First-principles data

Task: estimate the r²SCAN+rVV10 result for the reaction Hf-N + H2 → Hf-H + H-N of one molecule with one Hf-N bond in Hf2Si2O5N2 in non-crystalline form (representative scissile bond of 2.41 Å, attacked Hf center bearing 5 O and 3 N, departing N bearing 2 Si and 2 Hf, angled 90°, 97° and 129° from that bond) (remark: this method missed its lab check on reaction energies; a learned potential made the glass; other bonds change too; the search is unsure in glasses with a metal; the attacked bond doesn't fully break; the search may have missed a lower form; the product is barely a minimum).
Answer: change in Gibbs free energy on reaction at 1 bar per gaseous species and 25 °C 2.90 eV, change in Gibbs free energy on reaction at 1 bar per gaseous species and 400 °C 3.43 eV and change in Gibbs free energy on reaction at 1 bar per gaseous species and 900 °C 4.15 eV

Q: What does r²SCAN+rVV10 give for the reaction Ge-Se + HBr → Ge-Br + H-Se of one molecule with one Ge-Se bond in GeSe2 in non-crystalline form (attack at the Ge of one GeSe2 unit, 2.44 Å bond picked for low final-state energy, leaving Se shared by 2 Ge with a bridging angle of 94°) (remark: this method missed its lab check on reaction energies; a learned potential made the glass)?
A: The change in Gibbs free energy on reaction at 1 bar per gaseous species and 25 °C is 0.25 eV, the change in Gibbs free energy on reaction at 1 bar per gaseous species and 400 °C is 0.78 eV and the change in Gibbs free energy on reaction at 1 bar per gaseous species and 900 °C is 1.45 eV.